DFT results

With HSE06, we obtain for an In–Ta defect pair (In_Hf–Ta_Hf) in monoclinic hafnium dioxide (charge -1, spin 1/2, about C1 symmetry, nucleus: In with 7 O at 2.11 to 2.41 Å, part of the defect, 3.27 Å from the atom with the most spin) a quadrupole coupling eQVzz/h of ¹¹⁵In of 78.7 MHz, a field-gradient asymmetry η of 0.52, a net spin on the atom (in its Voronoi cell) of 0.006 electrons, a net s spin on the atom (in its PAW sphere) of 0.006 electrons and a net p spin on the atom (in its PAW sphere) of 0.001 electrons.
Calculations on H stripping from AlH(N(CH3)2)* to Al(N(CH3)2)* + H* on NiAl(100) terminated by Al with RPBE//rev-vdW-DF2 (remark: this method puts whole depositions too far uphill) yield a reaction energy (each species adsorbed separately) of -0.16 eV.
Calculations on a Fe–Sn defect pair (Fe_Ga–Sn_Ga) in wurtzite gallium(III) nitride (No. 186) (in its lowest form at each charge) with r2SCAN (remark: not checked against measurements) yield a lowest principal value of the elastic dipole (positive if it expands the crystal) (charge 0) of 10.7 eV, a middle principal value of the elastic dipole (positive if it expands the crystal) (charge 0) of 11.8 eV and a highest principal value of the elastic dipole (positive if it expands the crystal) (charge 0) of 12.5 eV.
Calculations on rhodium interstitial in amorphous ZrSiO4 (charge +3, Fermi level at mid-gap, mean over cells' lowest sites) with HSE06 on r2SCAN geometries (remark: not checked against measurements; a learned potential made the glass) yield a solution energy (against a free Rh atom) of -2.02 eV.
With LAK on r2SCAN geometries, we obtain for a Zn atom (bonded to 4 O; 3.99 Å from the defect) at interstitial H (charge -1; as a hydroxyl; nearest metals Zn at 2.4 Å, Zn at 2.5 Å, Zn at 2.7 Å, Zn at 2.8 Å and In at 2.8 Å) in amorphous indium zinc oxide with an atomic In:Zn ratio of 1:5 (remark: such values missed their lab check; a learned potential made the glass; it may ionize in a larger cell; metals trap two of the electrons, and in HSE06 such forms are almost never as stable as charge +1; includes a lasting rearrangement of the glass) a quadrupole coupling C_Q of ⁶⁷Zn of 25.0 MHz.
Calculations on a regular Hf-O bond near the interface of HfO2-covered InAs(001) (In-terminated) (3.2 Å into the amorphous HfO2 from interface 1, the upper cation-terminated (001) face of InAs against HfO2, total charge 0, reaction: among the atoms of Hf-O + H2, a step that breaks In-O, In-O, O-Hf, O-Hf, Hf-O and H-H and forms In-O, In-H, O-Hf, O-H, O-Hf, Hf-O and Hf-O) with r2SCAN+rVV10 + transition-state theory with a kT/h prefactor (remark: one path at one site in one model; a more direct path may be much lower; not checked against measurements) yield a log10 of the zero-point-corrected forward rate per second (at 125 °C) of 3.4, a log10 of the zero-point-corrected forward rate per second (at 400 °C) of 7.5, a log10 of the zero-point-corrected reverse rate per second (at 125 °C) of 8.1 and a log10 of the zero-point-corrected reverse rate per second (at 400 °C) of 10.3.
Calculations on the elementary step cyclo[C(CH3)(SiH2)CHCHCHCH]* → cyclo[C(CH3)(SiH)CHCHCHCH]* + H* on ZrSi2(021) with Si termination (lattice setting c < a < b) with RPBE//rev-vdW-DF2 (remark: the barrier may be too low, as DFT didn't follow the whole path) yield an activation barrier from the adsorbed reactant of 0.17 eV.
With rev-vdW-DF2//r2SCAN+rVV10, we obtain for the reaction H2O(g) → OH* + H* (dissociative adsorption) at the two atoms of one dimer (bare Si and bare Si) on otherwise H-covered cubic SiC(001)-2×1 (3C polytype) (1.52 nm² cell) (remark: not checked against measurements) an adsorption energy before reaction (negative if bound) of -1.10 eV and a reaction energy (from the separated reactants to the product) of -3.60 eV.
With optB88-vdW//rev-vdW-DF2, we obtain for PF3 on the Si-terminated IrSi(011) surface (axes b < a < c) with a precoverage of 10.2 P per nm² (1.57 nm² cell) (remark: the same calculation in rev-vdW-DF2 missed its lab check on clean surfaces; the surface itself rearranges; the layer rearranges into a higher form than its reference, and a lower one may exist) an adsorption energy (negative if bound) of -0.58 eV and a change in adsorption energy from the clean surface (positive if weaker) of 0.69 eV.
With DD-PBE0 on HSE06 geometries, we obtain for a Li–O defect pair (Li_Al–O_N) in wurtzite aluminum nitride (No. 186) (charge +1, spin 1, about Cs symmetry, nucleus: Li with 1 O at 1.94 Å and 3 N at 1.98 to 2.17 Å, part of the defect, 2.17 Å from the atom with the most spin) an isotropic ⁷Li hyperfine coupling a of -1.33 MHz, an axial ⁷Li hyperfine coupling b (A∥ = a + 2b) of -1.71 MHz, a quadrupole coupling eQVzz/h of ⁷Li of 0.22 MHz and a net spin on the atom (in its Voronoi cell) of 0.079 electrons.
Calculations on an isolated Ir adatom on Au(100) with transition-state theory on PBEsol with r2SCAN+rVV10's prefactor (remark: the same calculation in r2SCAN+rVV10 missed its lab check on barriers; the adatom is metastable, as it's lower once it enters or rearranges the surface; functionals disagree on its spin; the prefactor is assumed, and may be tenfold off; only a scale, as the barrier is under 3 kT) yield a rate per path of exchange with a surface atom (400 °C) of 2.4e+11 s⁻¹.
Calculations on an Al–Y defect pair (Al_Zr–Y_Zr) in monoclinic zirconium oxide (No. 14) (charge -1, spin 1/2, about C1 symmetry, nucleus: O with 1 Al at 1.89 Å, 1 Zr at 2.17 Å and 1 Y at 2.57 Å, with the most spin) with PBEsol on HSE06 geometries (remark: this charge is never the stable one) yield an isotropic ¹⁷O hyperfine coupling a of -37.1 MHz, an axial ¹⁷O hyperfine coupling b (A∥ = a + 2b) of -74.0 MHz, a quadrupole coupling eQVzz/h of ¹⁷O of -7.65 MHz and a net spin on the atom (in its Voronoi cell) of 0.489 electrons.
Calculations on a free-standing 0.86 nm diameter [001] nanowire of PdSi (Pnma) (24 atoms per repeat, as Pd12Si12) with r2SCAN (remark: not checked against measurements; partly reconstructed from the ideal cut) yield an excess energy over the bulk crystal (0 K) of 0.648 eV/atom and an excess energy per nominal surface area (0 K) of 1.51 J/m².
With LC-ωPBE-D3(BJ)/SMD//B3LYP-D4 with no outer waters, we obtain for the reaction [Mo(H2O)6]³⁺ + C4H4O6²⁻ ⇌ [Mo(C4H4O6)(H2O)3]⁺ + 3 H2O in aqueous solution (ligand, in any protonation state: L-tartrate) (remark: the same calculation in ωB97M-V/SMD missed its lab check; the method's mean absolute error on like measurements is 10.4 log units) a log10 of the binding constant at 25 °C of 18.8.
Calculations on the gas-phase ligand exchange AlH2(C2H5) + BH3 → AlH3 + BH2CH2CH3 with r2SCAN-D4//ωB97X-D3(BJ) (remark: not checked against measurements) yield a reaction enthalpy at 298 K of -22.6 kJ/mol.
Calculations on H interstitial in amorphous In-Zn-O (In:Zn = 1:3) (153-atom sample no. 4, Fermi level at the conduction band minimum, against ½H2) with r2SCAN (remark: a learned potential made the glass; the activation energy is too high, to judge by measurements) yield a lowest formation energy plus long-range migration barrier (charge +1) of -0.08 eV.
With BEEF-vdW + harmonic transition-state theory on rescaled rev-vdW-DF2 geometries and vibrations, we obtain for nitrogen in-diffusion at the ferromagnetic nickel(111) surface (2.1 N atoms/nm², from its most stable site on the surface to that up to 2.15 Å deep) (remark: the same calculation in rev-vdW-DF2 missed its lab check) a log10 of the rate constant in s⁻¹ (200 °C) of 1.0, a log10 of the rate constant in s⁻¹ (300 °C) of 3.1 and a log10 of the rate constant in s⁻¹ (400 °C) of 4.6.
With optB88-vdW//rev-vdW-DF2, we obtain for CH3CH2O adsorbed on Mo(110) precovered with 4.5 N(CH3)2 per nm² (1.12 nm² cell) (remark: the same calculation in rev-vdW-DF2 missed its lab check on clean surfaces; the layer rearranges into a higher form than its reference, and a lower one may exist) a formation energy (against CH4(g), H2O(g) and H2(g)) of 0.26 eV and a change in adsorption energy from the clean surface (positive if weaker) of 0.52 eV.
Calculations on the sublimation 2 Pr(C2H12B2N)3(s) → Pr2B12C12H72N6(g) (C2H12B2N has SMILES [BH3-][N+]([BH3-])(C)C) (chain structure, space group P21/c, 4 formula units per primitive cell) with rev-vdW-DF2 (remark: this method missed its lab check on differences between like compounds) yield a change in zero-point energy on sublimation of -2.1 kJ/mol.
Calculations on Co migration by the vacancy mechanism in Ni2Si (Pnma) (on Ni's site, paired with a vacancy of Ni, axes b < a < c) with r2SCAN yield a Bader charge of Co (at the transition state) of -0.18 e, a magnetic moment of Co (at the transition state) of 1.11 μB, a relaxation volume (at the transition state) of -1.2 Å³, a shortest Co-Si distance (at the transition state) of 2.19 Å and a shortest Co-Ni distance (at the transition state) of 2.48 Å.
Calculations on an adlayer of atomic P on Al/Ru-terminated RuAl(110) (1.01 nm² cell) with optB88-vdW//rev-vdW-DF2 (remark: not checked against measurements) yield a mean formation energy per adsorbate (1.0 per nm², against PH3(g) and H2(g)) of -1.94 eV, a mean formation energy per adsorbate (3.9 per nm², against PH3(g) and H2(g)) of -1.97 eV, a mean formation energy per adsorbate (5.9 per nm², against PH3(g) and H2(g)) of -1.65 eV, a mean formation energy per adsorbate (7.9 per nm², against PH3(g) and H2(g)) of -1.47 eV, a mean formation energy per adsorbate (9.9 per nm², against PH3(g) and H2(g)) of -1.34 eV and a mean formation energy per adsorbate (11.8 per nm², against PH3(g) and H2(g)) of -1.19 eV.
Calculations on randomly placed W atoms on Al sites in CuAl2 (I4/mcm) (2.9 per 100 lattice sites, or 4% of the Al sites) with r2SCAN on PBEsol geometries yield a rough share of the projected density of states at the Fermi level (on Cu) of 45 %, a rough share of the projected density of states at the Fermi level (on Al) of 34 % and a rough share of the projected density of states at the Fermi level (on W) of 21 %.
With HSE06-D3(BJ)//r2SCAN+rVV10 with a ωB97M-V cluster correction, we obtain for the etch step (*C)3CH + NF2(g) → (*C)3C• + NHF2(g) (NF2• taking H) on diamond(111) bearing one H atom on each of its top C atoms (0.88 nm² cell) (remark: not checked against measurements) a reaction energy (from the separated reactants to the separated products) of 1.15 eV, a reaction energy (from the separated reactants to the adsorbed products, before desorption) of 0.80 eV and a desorption energy of the gaseous product of 0.35 eV.
Calculations on the etch step (*O)3SiF + HF(g) → (*O)2SiF2 + *OH (HF breaking the Si-O back bond) on amorphous SiO2 surface with an OH density of 4.1 nm⁻² (at a site where one Si atom starts bonded to F at 1.59, O at 1.60, O at 1.63, O at 1.63 Å, 1.45 nm² cell) with ωB97M-V//r2SCAN+rVV10 (remark: r2SCAN+rVV10 missed its lab check on barriers; one patch of a glass that a learned potential made; one site of one small amorphous model; the reference surface relaxed to a lower form; the surface is metastable, as it has a lower form) yield an activation barrier (from the adsorbed state) of 1.34 eV.
With optB88-vdW//rev-vdW-DF2, we obtain for the reaction Ir(acac)3* → Ir(CH3C(O)CC(CH3)O)(acac)2* + H* on Ir(211) precovered with 4.4 Al per nm² (1.82 nm² cell, acac: acetylacetonate) (remark: the same calculation in rev-vdW-DF2 missed its lab check on clean surfaces' barriers) an activation barrier from the adsorbed reactant of 0.41 eV and an energy of the transition state relative to the gas-phase reactant of -2.62 eV.
With r2SCAN+rVV10, we obtain for polar orthorhombic (Pca21) HfO2 with Sr on 3.12% of the cation sites and compensating vacancies on 1.56% of the O sites ((001) film at +2% biaxial strain, one quasi-random Hf31SrO63 cell) a mean bond length of Sr of 2.456 Å.
With PBEsol on HSE06 geometries, we obtain for an O–H defect pair (O_P–H_i) in zinc-blende gallium(III) phosphide (charge +1, spin 1/2, about Cs symmetry, nucleus: P with 4 Ga at 2.34 to 2.36 Å, 2.34 Å from the atom with the most spin) (remark: this charge is never the stable one; the isotropic part lacks core polarization; in a test radical the isotropic part was over 25% off the all-electron value) an isotropic ³¹P hyperfine coupling a of 30.5 MHz and an axial ³¹P hyperfine coupling b (A∥ = a + 2b) of 12.1 MHz.
Calculations on cleavage of ZrF4* into ZrF3* + F* on a D0₂₃ ZrAl3(110) slab terminated by Al with harmonic transition-state theory on optB88-vdW//rev-vdW-DF2 (remark: the same calculation in rev-vdW-DF2 missed its lab check on barriers) yield a log10 of the forward rate constant in s⁻¹ (200 °C) of 2.4, a log10 of the forward rate constant in s⁻¹ (300 °C) of 4.4, a log10 of the forward rate constant in s⁻¹ (400 °C) of 5.8, a log10 of the backward rate constant in s⁻¹ (300 °C, per site at unit coverages) of 10.1 and a log10 of the reaction probability per collision from the gas (300 °C) of 0.0.
Calculations on one Ar atom on free-standing graphene with a 16-atom hole (four rings, fused as in pyrene) whose 10 rim atoms are replaced by O with rev-vdW-DF2 on r2SCAN+rVV10 geometries (remark: r2SCAN+rVV10 missed its lab check on the few such cases measured) yield an adsorption energy (in its physisorption well, negative if bound) of -0.074 eV.
Calculations on interstitial Ni in alpha-Al2O3 (R-3c) (net spin 1 μB at charge -1 and 0 μB at charge -2) with HSE06 + one-dimensional multiphonon theory (remark: one charge is never the lowest (negative U); one vibration describes it poorly; such values missed their lab check badly, and real capture can be far faster) yield a direct multiphonon capture cross-section at 300 K (electron capture at charge -1) of 5.1e-17 cm², a direct multiphonon capture cross-section at 150 K (electron capture at charge -1) of 2.7e-18 cm², a direct multiphonon capture cross-section at 450 K (electron capture at charge -1) of 2.2e-16 cm², a direct multiphonon capture coefficient at 300 K (electron capture at charge -1) of 9.5e-10 cm³/s and an activation energy of the capture cross-section near 300 K (electron capture at charge -1) of 0.10 eV.
Calculations on solute Fe atoms in cubic trimolybdenum silicide (No. 223) (rich limits set by the pure elements or spontaneous vacancies, ignoring other compounds) with RPBE on r2SCAN geometries (remark: the same calculation in r2SCAN missed its lab check; this route is in doubt) yield an equilibrium activation energy of diffusion by Mo vacancies, from its most stable site (Mo-rich) of 4.61 eV and an equilibrium activation energy of diffusion by Mo vacancies, from its most stable site (Si-rich) of 3.62 eV.
With LAK on r2SCAN geometries, we obtain for an O atom (neighbours Ga at 1.87 Å (which has 4 O), Ga at 1.89 Å (5 O), Ga at 2.07 Å (5 O); 4.46 Å from the defect) at an O vacancy holding one H (charge 0; as H on metal; the missing O was bonded to 3 Ga; nearest metals Ga at 1.5 Å, Ga at 2.9 Å, Ga at 3.1 Å, Ga at 3.2 Å and Ga at 3.3 Å) in amorphous gallium zinc oxide with an atomic Ga:Zn ratio of 5:1 (remark: a learned potential made the glass; this form is never the stable one in HSE06) a net s spin on the atom (in its PAW sphere) of 0.008 electrons and a net p spin on the atom (in its PAW sphere) of 0.068 electrons.